DFT-PBEsol predicts that HfV3Mo2Ge4 [Amm2] has a formation energy per atom of -0.30 eV atom⁻¹.

DFT-PBEsol predicts that Nb₃VO₆ [P6₃22] has a formation energy per atom of -2.50 eV atom⁻¹.

v2-sregTM gives FeCo2Rh [I-4m2] a magnetic moment per atom of 1.72 μB per atom.

DFT-PBEsol predicts that Ti₂Si₅C₇ [R3m] has an atomic volume of 11.1 Å^3/atom.